Computed values

tetragonal Al1 In1 Mg6 [P4/mmm] by r2SCAN => lattice parameter a 4.411 angstrom, unit cell dimension c 8.833 angstrom
Be1 Si1 Te4 Tl2, (100)-cut slab, about 8 Å thick (on the ordered crystal's own axes), with S for the outermost Te by HISS => calculated energy gap 1.50 eV
trigonal Al2 As1 Ga4 Sb5 [P3m1], Te incorporated on the Sb sublattice (Te$_\text{Sb}$) (site 3 of 5), 1 in 20 by PBEsol (remark: doubtful) => substitutional energy 0.09 eV
monoclinic Al2 La3 Sn2 Tl2 [Cm] by TM => heat of formation -0.54 eV atom⁻¹
orthorhombic La1 P1 Te1 [Pnma], (010)-oriented surface, 6.0 Å film by r2SCAN => surface formation energy 0.91 J m⁻²
EuI2 [P21/c], S substituting for I (4-fold site), 1 in 16 by HISS => calculated maximum bandgap in the neighbourhood of the Fermi energy 3.494 eV, calculated E$_{LUMO}$ − E$_{HOMO}$ 0.325 eV, net μ$_{spin}$ per cell 55 μ_B, maximum spin magnetic moment on a single atom 6.974 μ_B
hexagonal C1 K1 O5 Pu1 [P6$_3$/mmc] by LDA+U => maximum spin magnetic moment on a single atom 2.390 μ_B
rhombohedral Ac1 Cs1 S2 [R-3m], (11-20)-oriented surface, 11.1 Å film by HSEsol => ionization potential (IP) 4.52 eV
MgZnO2 [Pmc21], F substituting for O (next to 3 Mg and 1 Zn), 1 in 16 by HSE06 => calculated maximum bandgap in the neighbourhood of the Fermi energy 2.741 eV, calculated E$_{LUMO}$ − E$_{HOMO}$ 0.000 eV [experiment: Mg0.5Zn0.5O (alloy): band gap = 4.5 eV (film)]
rhombohedral barium chromate(V) [R-3m], Sr incorporated on the Ba sublattice (Sr$_\text{Ba}$) (6-fold site), 1 in 6 by PBEsol => spin polarization near the Fermi level 97.92 %, net μ$_{spin}$ per cell 4 μ_B, maximum spin magnetic moment on a single atom 0.767 μ_B
Sn4GeSe5 [I4], (110) surface, 13.1 Å film by HISS => calculated smallest direct gap 1.046 eV
monoclinic Au1 Ca1 P1 Sr1 [Cm] by PBEsol+D3(BJ) => mean atomic volume 26.6 A^3/atom